Simulation summary

crystal  case  method  remark  result
amorphous Al$_{2}$O$_{3}$ with 7.2 OH per 100 Å² of surface  reaction OH* + Hacac → acac* + H2O (Hacac = acetylacetone (enol)), surface cell area 1.11 nm²  ωB97M-V//r2SCAN+rVV10  r2SCAN+rVV10 missed its lab check on barriers; one patch of a glass that a learned potential made; the slab has a lower form  activation barrier (from the adsorbed state) 0.58 eV; transition-state energy (relative to the separated reactants) -0.92 eV
otherwise H-saturated Si(001)(2×1)  reaction SiH3Cl(g) → SiH3* + Cl* (dissociative adsorption) at the two atoms of one dimer (bare Ge and bare Ge), 2.36 nm² supercell  r2SCAN+rVV10  this method missed its lab check on barriers  activation barrier (from the adsorbed state) 0.37 eV; transition-state energy (relative to the separated reactants) -0.05 eV; reverse barrier 1.67 eV; overall barrier (largest rise from any state to a later one) 0.37 eV
NH$_{2}$/NH-terminated amorphous Si$_{3}$N$_{4}$ (4.3 NH$_{2}$/nm², 4.3 NH/nm²)  reaction PhCOOH → C7H5O2* + H* (by O-H scission, opening one of the surface's Si-N bonds; PhCOOH = benzoic acid), surface cell area 1.16 nm²  ωB97M-V//r2SCAN+rVV10  r2SCAN+rVV10 missed its lab check on barriers; its edge-sharing tetrahedra may be unusually reactive; one patch of a glass that a learned potential made; the saddle covers only part of the step; the slab has a lower form  activation barrier (from the adsorbed state) 0.42 eV; transition-state energy (relative to the separated reactants) -0.72 eV
dimerized Si(100)-(2×1) with one terminal Si-F bond per dimer atom  etch step (*Ge)2(*GeF)SiF + HF(g) → (*Ge)(*GeF)SiF2 + *GeH (HF breaking the Si-Ge back bond; Ge in place of three of the site's Si neighbours), cell area 1.18 nm²  rev-vdW-DF2//r2SCAN+rVV10  r2SCAN+rVV10 missed its lab check on barriers  activation barrier (from the adsorbed state) 1.37 eV; transition-state energy (relative to the separated reactants) 1.03 eV; reverse barrier 1.60 eV
bare Mo(110)  reaction [O]* + MoCl5 → Cl* + [O]MoCl4 at a full inhibitor layer of butanoic acid (bound by nPrCOOH → C4H7O* + O* + ½ H2; 3.9 per nm²), 1.54 nm² cell  rev-vdW-DF2//r2SCAN+rVV10  not checked against measurements; the adsorbed precursor is ionized, so this holds only at about one per cell  activation barrier (from the adsorbed state) 0.89 eV
amorphous SiO$_{2}$ with 4.1×10¹⁴ OH/cm²  reaction O-H* + O-MoCl4* → (O)2MoCl3* + HCl (later ligand exchange; following O-H* + MoCl5 → O-MoCl4* + HCl; the grafted Mo is bonded to one O and one OH of the surface), 1.45 nm² supercell  HSE06-D3(BJ)//r2SCAN+rVV10 with a CCSD(T) cluster correction  r2SCAN+rVV10 missed its lab check on barriers; a higher saddle may lie on the way; one patch of a glass that a learned potential made  activation barrier 0.69 eV; reverse barrier (from the adsorbed products) 0.05 eV; overall barrier (largest rise from any state to a later one, desorption included) 0.84 eV
dimerized Ge(100)-(2×1) surface saturated with one H atom per dimer atom  reaction PH3 → PH2* + H*, surface cell area 1.28 nm²  r2SCAN+rVV10  this method missed its lab check on barriers  activation barrier (from the adsorbed state) 1.35 eV; transition-state energy (relative to the separated reactants) 1.12 eV